The (001) surface of TiTaSn [I4/mmm] (14.6 Å film) was studied in rVV10, where its electron work function equals 4.22 eV.
The (10-10) facet of Sc4PtCu2Ga [R-3m] (6.6 Å film) was studied in GGA-PBEsol, where its electron work function equals 3.46 eV.